rhombohedral LuY2Fe3Al3 [R-3m, #166]; DFT-r2SCAN; maximum on-site magnetic moment 2.59 Bohr magnetons; saturation magnetization 0.00 T; magnitude of the spin polarisation P at the Fermi energy 0.0 %; energy by which FM order is favored over the best competing order -29 meV per magnetic atom
monoclinic Tl3CrBr3Cl2 [C2/c, #15]; r²SCAN+U+rVV10; maximum on-site magnetic moment 3.56 Bohr magnetons; saturation magnetization 0.00 T; energy by which FM order is favored over the best competing order -9 meV per magnetic atom
NaMn2CuAs2 [P4/nmm]; DFT-r2SCAN; maximum on-site magnetic moment 3.94 Bohr magnetons; saturation magnetization 0.00 T; energy by which FM order is favored over the best competing order -399 meV per magnetic atom
orthorhombic ZrCoAl [Cmcm, #63]; DFT-r2SCAN (remark: the magnetic order is undecided); maximum on-site magnetic moment 1.32 Bohr magnetons; saturation magnetization 0.00 T; magnitude of the spin polarisation P at the Fermi energy 0.0 %; energy by which FM order is favored over the best competing order -2 meV per magnetic atom
hexagonal GdPdZn [P-62m, #189]; DFT-r2SCAN; maximum on-site magnetic moment 7.11 Bohr magnetons; saturation magnetization 0.00 T; magnitude of the spin polarisation P at the Fermi energy 0.0 %; energy by which FM order is favored over the best competing order -5 meV per magnetic atom
trigonal Ni3TeI5 [P31m, #157]; DFT-r2SCAN; maximum on-site magnetic moment 1.35 Bohr magnetons; saturation magnetization 0.00 T; energy by which FM order is favored over the best competing order -11.5 meV per magnetic atom
rhombohedral BaNi3V2O8(OH)2 [R-3m, #166]; r²SCAN+U+rVV10 (remark: the magnetic order is undecided); maximum on-site magnetic moment 1.66 Bohr magnetons; saturation magnetization 0.11 T; energy by which FM order is favored over the best competing order 0.0 meV per magnetic atom
trigonal BaCoO2 [P3_121, #152]; DFT-PBE; maximum on-site magnetic moment 1.96 Bohr magnetons; saturation magnetization 0.00 T; energy by which FM order is favored over the best competing order -54 meV per magnetic atom
tetragonal KGdRu4P4 [P4/mmm, #123]; DFT-r2SCAN; maximum on-site magnetic moment 7.04 Bohr magnetons; saturation magnetization 0.00 T; magnitude of the spin polarisation P at the Fermi energy 0.0 %; energy by which FM order is favored over the best competing order -3 meV per magnetic atom
monoclinic KCrP2Se7 [C2, #5]; DFT-r2SCAN; maximum on-site magnetic moment 2.86 Bohr magnetons; saturation magnetization 0.00 T; energy by which FM order is favored over the best competing order -5 meV per magnetic atom
monoclinic LiIr2O6 [C2/c, #15]; DFT-r2SCAN; maximum on-site magnetic moment 0.27 Bohr magnetons; saturation magnetization 0.10 T; magnitude of the spin polarisation P at the Fermi energy 5 %; energy by which FM order is favored over the best competing order 15 meV per magnetic atom
tetragonal LiMn2Ge [P4/nmm, #129]; DFT-r2SCAN; maximum on-site magnetic moment 3.87 Bohr magnetons; saturation magnetization 0.00 T; magnitude of the spin polarisation P at the Fermi energy 0.0 %; energy by which FM order is favored over the best competing order -81 meV per magnetic atom
tetragonal EuPb [P4/mmm, #123]; DFT-r2SCAN; maximum on-site magnetic moment 6.97 Bohr magnetons; saturation magnetization 0.00 T; magnitude of the spin polarisation P at the Fermi energy 0.0 %; energy by which FM order is favored over the best competing order -41 meV per magnetic atom
Fe2ThPaN4 [P4/mmm]; DFT-r2SCAN; maximum on-site magnetic moment 2.28 Bohr magnetons; saturation magnetization 0.00 T; magnitude of the spin polarisation P at the Fermi energy 0.0 %; energy by which FM order is favored over the best competing order -7 meV per magnetic atom
monoclinic NiRh2Se4 [C2/m, #12]; DFT-r2SCAN; maximum on-site magnetic moment 1.06 Bohr magnetons; saturation magnetization 0.00 T; magnitude of the spin polarisation P at the Fermi energy 0.0 %; energy by which FM order is favored over the best competing order -51 meV per magnetic atom
Gd2Os3Ir [P63/mmc]; DFT-r2SCAN; maximum on-site magnetic moment 7.10 Bohr magnetons; saturation magnetization 1.46 T; magnitude of the spin polarisation P at the Fermi energy 22 %; energy by which FM order is favored over the best competing order 16 meV per magnetic atom